In3As2Sb (space group Imm2); PET-OMAD-S (machine-learned potential); formation energy: -0.15 eV per atom